r2SCAN run on Zr2Co2Sn [Cmmm] (remark: With all its spins parallel, the crystal lies 22 meV per spin above this order in r2SCAN, which is far more than in the model. So its spins don't follow the model, and none of these values can be relied on) finished: mean spins with what they induce (Co) = 0.86 μB
r2SCAN run on Ti₅Rh₆Cu [Immm, no. 71] finished: plasma frequency = 3.36 eV, rms Fermi velocity = 2.94 ×10⁵ m/s, resistivity times mean free path = 13.8 ×10⁻¹⁶ Ω m², lowest plasma frequency = 1.99 eV, highest plasma frequency = 5.05 eV, resistivity times mean free path along best axis = 6.27 ×10⁻¹⁶ Ω m²
r2SCAN run on TiCoRuAl [F4̄3m, no. 216], Mössbauer signal from 99Ru nuclei finished: isomer shift against Ru metal (Ru) = -0.15 mm/s, quadrupole coupling (Ru) = 0.00 mm/s
r2SCAN+rVV10 run on NaAgSnCl6 [P-31c] finished: electrons per atom (filled shells, Ag 4d) = 9.9, band centre from the valence band top (filled shells, Ag 4d) = -1.50 eV, electrons per atom (filled shells, Sn 5s) = 1.1, band centre from the valence band top (filled shells, Sn 5s) = -8.43 eV, electrons per atom (filled shells, Sn 5p) = 1.8, electrons per atom (filled shells, Cl 3p) = 5.5
r2SCAN run on CeRuGeH₂ [Cmcm, no. 63] finished: magnetisation = 0.15 T, spin polarisation at Fermi level = 53 %
r2SCAN run on AgMn2Se4 [P2/m] finished: magnetisation = 0.53 T, spin polarisation at Fermi level = 100 %
r2SCAN+rVV10 run on Ag₂TeCl₆ [R3̄, no. 148] finished: formation energy = -0.7 eV/atom
r2SCAN run on Na₂Pt₃Ga [R3̄m, no. 166] finished: states at Fermi level with spin-orbit coupling = 0.37 per eV per atom
r2SCAN run on ZrTi₄Rh₅ [P4/mmm, no. 123] finished: permittivity at 633 nm (ε1) = 0.93, permittivity at 633 nm (ε2) = 16
r2SCAN run on BaMgRu2O8 [P-3] finished: bulk over shear modulus = 1.07, longitudinal sound speed = 3.51 km/s, transverse sound speed = 2.26 km/s, mean sound speed = 2.48 km/s, Debye temperature = 296 K, minimum lattice thermal conductivity = 0.72 W/(m K)
r2SCAN run on ScP₂O₇ [P2₁, no. 4] finished: hole mass (at 4° from a) = 2.6 m_e, hole mass (along b) = 6.5 m_e, hole mass (at 4° from the normal to the ab plane) = 32 m_e
HSE06 run on Li₂B₁₀H₁₀ [P6₄22, no. 181] finished: computed least direct gap = 6.04 eV, computed band gap with spin-orbit coupling = 6.01 eV